crystal & system & method & remark & result \\
\hline
gas-phase dissociative electron attachment e⁻ + HfH(iPr)3 → Hf(iPr)3⁻ + H & - & r²SCAN-D4//ωB97X-D3(BJ) & not checked against measurements & thermochemical threshold at 0 K 3.10 eV \\
amorphous-state HfF₄ & reaction Hf* + 4 F* + 3 Hacac(g) → Hf vacancy + HfF(acac)3(g) + 3 HF(g) at a top Hf atom (originally bonded to 6 F), 1.39 nm² cell & HSE06-D3(BJ)//r²SCAN+rVV10 & r2SCAN+rVV10 missed its lab check on which materials etch; one site of one small amorphous model & overall reaction energy, normalized per atom removed 2.48 eV \\
gas-phase dissociative electron attachment e⁻ + PH2Et → PH2⁻ + C2H5 & - & ωB97M-V//ωB97X-D3(BJ) & not checked against measurements & thermochemical threshold at 0 K 1.74 eV \\
a-InGaZnO (In:Ga:Zn = 1:4:1) & O atom (neighbours Ga at 1.84 Å (which has 3 O), Ga at 1.84 Å (4 O), Ga at 2.06 Å (5 O); 2.89 Å from the defect) at an O vacancy (charge +1; the missing O was bonded to 1 In and 2 Ga; nearest metals Ga at 1.5 Å, Ga at 1.8 Å, In at 2.2 Å, Ga at 3.4 Å and In at 3.4 Å) & r²SCAN & a learned potential made the glass; this form is never the stable one in HSE06 & s-projected atomic spin population (PAW sphere) 0.005 electrons; p contribution to the atom's net spin in its projector augmented-wave (PAW) sphere 0.046 electrons \\
structurally rearranged model of a-Si₃N₄ with F and NH species & one impact of a neutral 25 eV Ar atom, incident along the normal, on a line that passes 0.33 Å from H 1.0 Å below the top and 0.78 Å from N 1.8 Å below the top, slab at 0 K, at the moment of the greatest force on the projectile & r²SCAN+rVV10 on r²SCAN geometries & not checked against measurements; one trajectory, not a mean; a learned potential made the glass & potential energy with respect to the substrate at rest and the projectile at infinite separation 7.87 eV \\
ZrCl₄ adsorption on Si(100)-2×1 with a single H on each atom of every dimer & coverage 0.85 per nm², intact & RPBE-D3//r²SCAN+rVV10 & not checked against measurements & adsorbate binding energy E_b (more negative = stronger binding) -0.44 eV \\
gaseous CuCp(NMe3) & name: (cyclopentadienyl)(trimethylamine)copper & r²SCAN-D4//ωB97X-D3(BJ) & not checked against measurements & adiabatic IP 6.41 eV \\
the gas-phase ion-pair formation e⁻ + GeHMeCl → GeHCl⁻ + CH3⁺ + e⁻ & - & CCSD(T)//ωB97X-D3(BJ) & not checked against measurements & thermochemical threshold at 0 K 10.28 eV \\